Computed values

| formula | space group | case | method | remark | result |
|---|---|---|---|---|---|
| Si2ON2 | Cmc21 | Ir on Si's site, with the pure elements as reservoirs | HSE06 | a hybrid suits this metal reservoir poorly; not checked against measurements | midgap formation energy 8.41 eV; preferred defect charge q with the electron chemical potential at mid-gap 0.00 e; defect formation energy ΔH_D,q (q = +1, E_F = E_V) 6.45 eV; defect formation energy ΔH_D,q (q = 0, E_F = E_V) 8.41 eV; defect formation energy ΔH_D,q (q = -1, E_F = E_V) 11.72 eV; defect formation energy ΔH_D,q (q = -2, E_F = E_V) 16.22 eV |
| wurtzite aluminium nitride | - | Pt substituting for Al (PtAl), chemical potentials referenced to the elemental phases | HSE06 | a hybrid suits this metal reservoir poorly; not checked against measurements | midgap formation energy 7.68 eV; preferred defect charge q with the electron chemical potential at mid-gap 0.00 e; defect formation energy ΔH_D,q (q = +2, E_F = E_V) 5.46 eV; defect formation energy ΔH_D,q (q = +1, E_F = E_V) 6.06 eV; defect formation energy ΔH_D,q (q = 0, E_F = E_V) 7.68 eV; defect formation energy ΔH_D,q (q = -1, E_F = E_V) 10.50 eV |
| rock salt magnesia | - | B substituting for O (BO), chemical potentials referenced to the elemental phases | rev-vdW-DF2 with HSE06 band edges | an unsure finite-size correction; not checked against measurements | midgap formation energy 10.73 eV; preferred defect charge q with the electron chemical potential at mid-gap 3 e |
| 3C-carborundum | - | Ni interstitial defect (Ni_i), chemical potentials referenced to the elemental phases | rev-vdW-DF2 with HSE06 band edges | a lower state may be missing; not checked against measurements | midgap formation energy 3.64 eV; preferred defect charge q with the electron chemical potential at mid-gap 0.00 e |
| h-boron nitride | P63/mmc | Ru interstitial defect (Ru_i), chemical potentials referenced to the elemental phases | r2SCAN+rVV10 with HSE06 band edges | a lower state may be missing; not checked against measurements | midgap formation energy 4.90 eV; preferred defect charge q with the electron chemical potential at mid-gap 0.00 e |
| bixbyite dysprosium(III) oxide | - | F interstitial defect (F_i), chemical potentials referenced to the elemental phases | rev-vdW-DF2 with HSE06 band edges | a lower state may be missing; the guest's 4f shell is frozen; not checked against measurements | midgap formation energy -3.46 eV; preferred defect charge q with the electron chemical potential at mid-gap -1 e |
| hafnium zirconate | P-1 | As interstitial defect (As_i), ordered alloy, chemical potentials referenced to the elemental phases | r2SCAN with HSE06 band edges | a lower state may be missing; not checked against measurements | midgap formation energy 4.27 eV; preferred defect charge q with the electron chemical potential at mid-gap 3 e |
| C-type yttrium(III) oxide | - | Pt substituting for Y (PtY), substitutional on Wyckoff site 24d with 6 oxygen atoms around it at a mean 2.28 Å, each species in equilibrium with its pure element | rev-vdW-DF2 with HSE06 band edges | not checked against measurements | midgap formation energy 9.49 eV; preferred defect charge q with the electron chemical potential at mid-gap -1 e |
| cristobalite-like GeSe2 | I-42d | Mo on Ge's site, with the pure elements as reservoirs | HSE06 | a hybrid suits this metal reservoir poorly; not checked against measurements | midgap formation energy 0.84 eV; preferred defect charge q with the electron chemical potential at mid-gap 0.00 e; defect formation energy ΔH_D,q (q = +1, E_F = E_V) 0.02 eV; defect formation energy ΔH_D,q (q = 0, E_F = E_V) 0.84 eV; defect formation energy ΔH_D,q (q = -1, E_F = E_V) 2.58 eV; defect formation energy ΔH_D,q (q = -2, E_F = E_V) 4.42 eV |
| In3AlAs4 | P-43m | interstitial Ti, an ordered alloy, with the pure elements as reservoirs | HSE06 | a lower state may be missing; a hybrid suits this metal reservoir poorly; not checked against measurements | midgap formation energy 0.62 eV; preferred defect charge q with the electron chemical potential at mid-gap 2 e; defect formation energy ΔH_D,q (q = +3, E_F = E_V) -0.86 eV; defect formation energy ΔH_D,q (q = +2, E_F = E_V) -0.42 eV; defect formation energy ΔH_D,q (q = +1, E_F = E_V) 0.39 eV |
| o-hafnium dioxide | Pca21 | F substituting for O (FO), Wyckoff 4a site with 3 Hf + 1 O neighbours, mean distance 2.21 Å, chemical potentials set to the elemental phases | HSE06 | not checked against measurements | midgap formation energy -0.73 eV; preferred defect charge q with the electron chemical potential at mid-gap 1 e; defect formation energy ΔH_D,q (q = +1, E_F = E_V) -3.77 eV; defect formation energy ΔH_D,q (q = -1, E_F = E_V) 7.30 eV |
| zinc blende cadmium(II) sulfide | - | N interstitial defect (N_i), chemical potentials referenced to the elemental phases | rev-vdW-DF2 with HSE06 band edges | a lower state may be missing; not checked against measurements | midgap formation energy 3.23 eV; preferred defect charge q with the electron chemical potential at mid-gap 1 e |